We ran DD-r2SCAN on an iron-for-germanium substitution in tetragonal GeO₂ (μ_tot(q = 0) = 2 μB, μ_tot(q = -1) = 3 μB, q = -1 in a metastable atomic configuration) (remark: a lower electronic state was found) and found that its (0/−) charge transition level above the VBM is 2.12 eV and its (0/−) charge transition level below the CBM is 2.88 eV.
When a phosphorus-site vacancy in 3C-GaP (net spin moment: 0 μB for charge -1, 1 μB for charge -2) is calculated with HISS (remark: one charge is never the lowest (negative U); this method missed its lab check), the (−/2−) charge transition level above the VBM is 2.40 eV and the (−/2−) charge transition level below the CBM is 0.14 eV.